Calculated properties

BiCuCa (110) [F-43m], 9.3 Å film; DFT-r2SCAN; E_vac − E_VBM 3.2 eV
B-Ta2O5 [C2/c], H_{i}⁰ defect, 28-atom cell; SCAN; total magnetic moment per cell 1 Bohr magnetons; maximum local spin moment 0.375 Bohr magnetons